Calculated properties

Formula, Case, Functional, Remark, Result
gaseous WO(OH), name: hydroxooxotungsten, ωB97M-V without VV10//ωB97X-D3(BJ), -, molecular dipole moment 3.08 D
isolated neutral Rh–Cd diatomic system, "lowest electronic state found, positive when Cd carries the partial positive charge", scalar-relativistic r²SCAN, -, net electric dipole at a pair distance of 0.8 Å -1.41 D; net electric dipole at a pair distance of 0.9 Å -2.04 D; net electric dipole at a pair distance of 1 Å -2.26 D; net electric dipole at a pair distance of 1.1 Å -1.63 D; net electric dipole at a pair distance of 1.2 Å -1.56 D; net electric dipole at a pair distance of 1.3 Å -1.11 D
isolated neutral Ne–Hg diatomic system, "lowest electronic state found, positive when Hg carries the partial positive charge", scalar-relativistic r²SCAN, -, net electric dipole at a pair distance of 1.2 Å -5.73 D; net electric dipole at a pair distance of 1.3 Å -5.66 D; net electric dipole at a pair distance of 1.4 Å -5.03 D; net electric dipole at a pair distance of 1.5 Å -4.33 D; net electric dipole at a pair distance of 1.6 Å -3.71 D; net electric dipole at a pair distance of 1.8 Å -2.67 D
"gaseous Zr(C5H4SiMe3)(C7H7) (C5H4SiMe3 has SMILES C[Si](C)(C)c1cc[cH-]c1, C7H7 has SMILES C1=CC=C[CH-]C=C1)", "from the crystal with space group P21/c, 4 formula units per primitive cell", rev-vdW-DF2, -, molecular dipole moment 1.92 D; lowest harmonic vibrational wavenumber 17 cm^-1; average length of the Zr–C bonds 2.412 Å
isolated neutral N–Rb diatomic system, "lowest electronic state found, positive when Rb carries the partial positive charge", scalar-relativistic r²SCAN, -, net electric dipole at a pair distance of 1.6 Å 5.57 D; net electric dipole at a pair distance of 1.8 Å 5.07 D; net electric dipole at a pair distance of 2 Å 6.35 D; net electric dipole at a pair distance of 2.2 Å 7.51 D
gaseous Sb(SiMe3)3, name: tris(trimethylsilyl)antimony, ωB97M-V without VV10//ωB97X-D3(BJ), -, molecular dipole moment 1.31 D
gaseous PtH(CH3O)Cl2(CO)2, -, ωB97X-D3(BJ), -, molecular dipole moment 2.67 D
gaseous Ca(EtCp)2, -, PBE0-D3(BJ), -, dipole moment μ 1.73 D; E_HOMO -6.01 eV; theoretical ε_LUMO − ε_HOMO 5.56 eV; ZPVE 731.5 kJ mol⁻¹; absolute entropy at 298 K (standard state) 529 J/(mol K); harmonic wavenumber of the strongest infrared band 771 cm^-1
gaseous Hf(NMe2)3(acac), acac: acetylacetonato, PBE0-D3(BJ), -, dipole moment μ 3.44 D; E_HOMO -5.36 eV; theoretical ε_LUMO − ε_HOMO 3.73 eV; ZPVE 937.8 kJ mol⁻¹; absolute entropy at 298 K (standard state) 682 J/(mol K); harmonic wavenumber of the strongest infrared band 1660 cm^-1
gaseous [Mg(OMe)2]2, -, PBE0-D3(BJ), -, dipole moment μ 0.13 D; E_HOMO -6.70 eV; theoretical ε_LUMO − ε_HOMO 5.74 eV; ZPVE 439.2 kJ mol⁻¹; absolute entropy at 298 K (standard state) 591 J/(mol K); harmonic wavenumber of the strongest infrared band 1276 cm^-1
gaseous AlMe2(OSiMe3), -, PBE0-D3(BJ), -, dipole moment μ 0.51 D; E_HOMO -7.46 eV; theoretical ε_LUMO − ε_HOMO 6.97 eV; ZPVE 489.3 kJ mol⁻¹; absolute entropy at 298 K (standard state) 512 J/(mol K); harmonic wavenumber of the strongest infrared band 1079 cm^-1
an isolated pair of neutral P and Co atoms, "lowest electronic state found, positive if the Co end is positive", scalar-relativistic r²SCAN, -, net electric dipole at a pair distance of 1.1 Å -0.40 D; net electric dipole at a pair distance of 1.2 Å 0.30 D; net electric dipole at a pair distance of 1.3 Å 0.10 D; net electric dipole at a pair distance of 1.4 Å 0.55 D; net electric dipole at a pair distance of 1.5 Å 0.92 D; net electric dipole at a pair distance of 1.6 Å 1.69 D
isolated neutral W–Re diatomic system, "lowest electronic state found, positive when Re carries the partial positive charge", scalar-relativistic r²SCAN, -, net electric dipole at a pair distance of 1 Å -0.51 D; net electric dipole at a pair distance of 1.1 Å -0.52 D; net electric dipole at a pair distance of 1.2 Å -0.60 D; net electric dipole at a pair distance of 1.3 Å -0.47 D; net electric dipole at a pair distance of 1.4 Å -0.36 D; net electric dipole at a pair distance of 1.5 Å -0.32 D
gaseous HF, -, PBE0-D3(BJ), -, permanent dipole moment 1.80 D; E_HOMO -11.82 eV; theoretical HOMO–LUMO separation 11.44 eV; zero-point vibrational energy 24.8 kJ mol⁻¹; standard molar entropy S°_m(298 K) 174 J/(mol K)
gaseous SiF3Br, -, PBE0-D3(BJ), -, dipole moment μ 0.89 D; E_HOMO -9.59 eV; theoretical ε_LUMO − ε_HOMO 8.90 eV; ZPVE 28.0 kJ mol⁻¹; absolute entropy at 298 K (standard state) 320 J/(mol K); harmonic wavenumber of the strongest infrared band 999 cm^-1
gaseous Mg2(iPr-amd)4, "from the crystal with space group C2/c, 2 formula units per primitive cell", rev-vdW-DF2, -, molecular dipole moment 0.15 D; average length of the Mg–N bonds 2.108 Å; mean bridged Mg-Mg distance 3.091 Å
gaseous SeH(NiPr2), -, PBE0-D3(BJ), -, dipole moment μ 1.45 D; E_HOMO -6.42 eV; theoretical ε_LUMO − ε_HOMO 6.08 eV; ZPVE 531.6 kJ mol⁻¹; absolute entropy at 298 K (standard state) 429 J/(mol K); harmonic wavenumber of the strongest infrared band 3130 cm^-1
gaseous MoO(OH)2F2, -, ωB97X-D3(BJ), -, molecular dipole moment 2.76 D
an isolated pair of neutral Cl and Tc atoms, "lowest electronic state found, positive if the Tc end is positive", scalar-relativistic r²SCAN, -, net electric dipole at a pair distance of 1.2 Å -0.37 D; net electric dipole at a pair distance of 1.3 Å 0.86 D; net electric dipole at a pair distance of 1.4 Å 0.91 D; net electric dipole at a pair distance of 1.5 Å 1.06 D; net electric dipole at a pair distance of 1.6 Å 1.25 D; net electric dipole at a pair distance of 1.8 Å 1.85 D
gaseous Hf(OSiH2OSiH2OSiH2(cyclo[CHCHCHCHCH]))(CH3O)3, -, ωB97X-D3(BJ), -, molecular dipole moment 1.98 D
gaseous [YH3]2, -, PBE0-D3(BJ), -, dipole moment μ 0.00 D; E_HOMO -7.02 eV; theoretical ε_LUMO − ε_HOMO 5.33 eV; ZPVE 93.0 kJ mol⁻¹; absolute entropy at 298 K (standard state) 295 J/(mol K); harmonic wavenumber of the strongest infrared band 1413 cm^-1
gaseous MoCp2Cl2, name: dichlorobis(cyclopentadienyl)molybdenum, ωB97M-V without VV10//ωB97X-D3(BJ), -, molecular dipole moment 7.07 D
gaseous CoCl2(PH3), name: dichloro(phosphine)cobalt, ωB97M-V without VV10//ωB97X-D3(BJ), -, molecular dipole moment 5.19 D
an isolated pair of neutral Mg and Br atoms, "lowest electronic state found, positive if the Br end is positive", scalar-relativistic r²SCAN, the basis may hold a barely bound electron too tightly, net electric dipole at a pair distance of 0.6 Å 1.55 D
gaseous Al(py)Cl3, "from the crystal with space group P21/c, 4 formula units per primitive cell, hypothetical packing copied from the Ga analogue", rev-vdW-DF2, -, molecular dipole moment 9.12 D; average length of the Al–Cl bonds 2.126 Å; average length of the Al–N bonds 1.988 Å
isolated neutral Ti–Ba diatomic system, "lowest electronic state found, positive when Ba carries the partial positive charge", scalar-relativistic r²SCAN, -, net electric dipole at a pair distance of 0.7 Å -3.31 D; net electric dipole at a pair distance of 0.8 Å -0.50 D; net electric dipole at a pair distance of 0.9 Å 1.78 D; net electric dipole at a pair distance of 1 Å 2.07 D; net electric dipole at a pair distance of 1.1 Å 2.36 D; net electric dipole at a pair distance of 1.2 Å 0.55 D
gaseous SOF4, name: thionyl tetrafluoride, ωB97M-V without VV10//ωB97X-D3(BJ), -, molecular dipole moment 1.22 D
gaseous AlMe3(thf), thf: tetrahydrofuran, PBE0-D3(BJ), -, dipole moment μ 5.49 D; E_HOMO -6.66 eV; theoretical ε_LUMO − ε_HOMO 6.20 eV; ZPVE 592.8 kJ mol⁻¹; absolute entropy at 298 K (standard state) 484 J/(mol K); harmonic wavenumber of the strongest infrared band 731 cm^-1
gaseous THF, name: tetrahydrofuran, ωB97M-V without VV10//ωB97X-D3(BJ), -, molecular dipole moment 1.82 D; mean electronic polarisability at zero frequency 7.80 Å3
gaseous TiCl4(NCMe), NCMe: acetonitrile, PBE0-D3(BJ), -, dipole moment μ 8.23 D; E_HOMO -8.47 eV; theoretical ε_LUMO − ε_HOMO 5.31 eV; ZPVE 138.7 kJ mol⁻¹; absolute entropy at 298 K (standard state) 457 J/(mol K); harmonic wavenumber of the strongest infrared band 474 cm^-1
gaseous RuO2(OSi(OH)3)2, -, ωB97X-D3(BJ), -, molecular dipole moment 1.35 D
gaseous TaF5(thf), name: pentafluoro(tetrahydrofuran)tantalum, ωB97M-V without VV10//ωB97X-D3(BJ), -, molecular dipole moment 6.67 D